DFT results

Formula & Space group & Case & Method & Remark & Result \\
\hline
As$_{4}$Mo$_{3}$Nb & Pm, no. 6 & neutral missing Mo atom (site 1 of 3), 32-atom supercell, -1% in-plane biaxial strain, (001)-oriented in the ordered crystal's frame & r2SCAN+rVV10 & - & mean density of states in a window of roughly ±0.4 eV centred on E$_{F}$ 0.471 states/eV per atom \\
MoS$_{4}$Ta & P$\bar{6}$m2, no. 187 & substitutional Sb on the Ta site, 25% Sb-doped & DFT-LDA & - & mean density of states in a window of roughly ±0.4 eV centred on E$_{F}$ 0.219 states/eV per atom \\
WSn3O8 & Pmmm & Ga substituting for Sn (site 1 of 3), 16.7% Ga & GGA-PBEsol & - & mean density of states in a window of roughly ±0.4 eV centred on E$_{F}$ 0.300 states/eV per atom \\
AgInOSe & I212121 & Hg substituting for In, 12.5% Hg & DFT-LDA & - & mean density of states in a window of roughly ±0.4 eV centred on E$_{F}$ 0.192 states/eV per atom \\
Mo$_{3}$NbS$_{8}$ & Pmm2, no. 25 & substitutional In on the Mo site (site 1 of 3), 1 out of 6 & DFT-LDA & - & mean density of states in a window of roughly ±0.4 eV centred on E$_{F}$ 0.492 states/eV per atom \\
CuHgZr$_{4}$ & P4/mmm, no. 123 & neutral Cu-on-Hg antisite defect, 24-atom host supercell & GGA-PBEsol & - & mean density of states in a window of roughly ±0.4 eV centred on E$_{F}$ 0.845 states/eV per atom \\
C$_{5}$Hf$_{4}$Ti & R$\bar{3}$m, no. 166 & neutral missing C atom (site 2 of 3), 40-atom host supercell & r²SCAN & - & mean density of states in a window of roughly ±0.4 eV centred on E$_{F}$ 0.158 states/eV per atom \\
As$_{3}$BGaIn & P3m1, no. 156 & neutral Ga-on-In antisite defect, 24-atom host supercell & GGA-PBE & - & mean density of states in a window of roughly ±0.4 eV centred on E$_{F}$ 0.063 states/eV per atom \\
NbWGeSi3 & Amm2 & neutral Si vacancy (next to 3 Ge, 3 Nb, 2 Si and 2 W), 36-atom cell & GGA-PBEsol & - & mean density of states in a window of roughly ±0.4 eV centred on E$_{F}$ 0.363 states/eV per atom \\
LaRu2Si2 & I4/mmm & As substituting for Si, 1 in 10 & GGA-PBEsol & - & mean density of states in a window of roughly ±0.4 eV centred on E$_{F}$ 0.472 states/eV per atom \\
AlB$_{2}$InP$_{4}$ & R3m, no. 160 & neutral missing In atom, 32-atom host supercell & GGA-PBE & - & mean density of states in a window of roughly ±0.4 eV centred on E$_{F}$ 0.156 states/eV per atom \\
AlBNP & Pmm2, no. 25 & substitutional C on the N site, 12.5% C-doped & GGA-PBEsol & doubtful: the cells may differ in a second way, such as a distortion that only some of them made, so their differences needn't come from the stated change & mean density of states in a window of roughly ±0.4 eV centred on E$_{F}$ 0.144 states/eV per atom \\
tetragonal Bi$_{2}$Pd & - & substitutional As on the Bi site, 1-in-18 doping, with -1.2% equibiaxial strain parallel to (001) & r2SCAN+D3(BJ)-ATM & - & mean density of states in a window of roughly ±0.4 eV centred on E$_{F}$ 0.392 states/eV per atom \\
Al$_{2}$C$_{3}$Ti$_{5}$ MAX phase & - & neutral missing C atom (site 1 of 2), 40-atom host supercell & r²SCAN & - & mean density of states in a window of roughly ±0.4 eV centred on E$_{F}$ 0.373 states/eV per atom \\
Co$_{5}$Fe & Cm, no. 8 & - & GGA-PBEsol & - & mean density of states in a window of roughly ±0.4 eV centred on E$_{F}$ 1.228 states/eV per atom; spin polarisation of the electronic states near the Fermi level -25.44 %; maximum site-projected spin moment 2.304 Bohr magnetons \\
Ni4AuCuSn2 & R-3m & neutral Ni vacancy (next to 1 Au, 3 Cu, 6 Ni and 4 Sn), 32-atom cell & GGA-PBEsol & - & mean density of states in a window of roughly ±0.4 eV centred on E$_{F}$ 0.521 states/eV per atom \\
Al$_{4}$B$_{19}$GeSb$_{24}$ & P3m1, no. 156 & - & GGA-PBE & - & mean density of states in a window of roughly ±0.4 eV centred on E$_{F}$ 0.139 states/eV per atom \\
Au$_{7}$Cu & Fm$\bar{3}$m, no. 225 & neutral missing Au atom (next to 12 Au), 32-atom host supercell & GGA-PBE & - & mean density of states in a window of roughly ±0.4 eV centred on E$_{F}$ 0.289 states/eV per atom \\
Ge$_{2}$Pt$_{3}$ & Cmcm, no. 63 & substitutional Bi on the Ge site (7-fold site), 25% Bi-doped & WC & - & mean density of states in a window of roughly ±0.4 eV centred on E$_{F}$ 0.377 states/eV per atom \\
MoS$_{3}$TaTe & P3m1, no. 156 & neutral Ta self-interstitial, 24-atom host supercell & optB88-vdW & doubtful & mean density of states in a window of roughly ±0.4 eV centred on E$_{F}$ 0.272 states/eV per atom \\
Hf2Zr2C3N & R-3m & neutral Hf vacancy, 32-atom cell & r²SCAN & - & mean density of states in a window of roughly ±0.4 eV centred on E$_{F}$ 0.183 states/eV per atom \\
Hf$_{2}$N$_{5}$Ti$_{2}$Zr & I4/mmm, no. 139 & - & GGA-PBE & - & mean density of states in a window of roughly ±0.4 eV centred on E$_{F}$ 0.375 states/eV per atom \\
CoAl (cobalt aluminide) & P4/mmm, no. 123 & substitutional Ge on the Al site, 1-in-16 doping, with -0.5% equibiaxial strain parallel to (001) & GGA-PBE & doubtful & mean density of states in a window of roughly ±0.4 eV centred on E$_{F}$ 0.499 states/eV per atom; spin polarisation of the electronic states near the Fermi level 8.24 %; net spin magnetization integrated over the cell 1.015 Bohr magnetons \\
Cu$_{2}$Na & Fd$\bar{3}$m, no. 227 & - & AM05 & - & mean density of states in a window of roughly ±0.4 eV centred on E$_{F}$ 0.275 states/eV per atom \\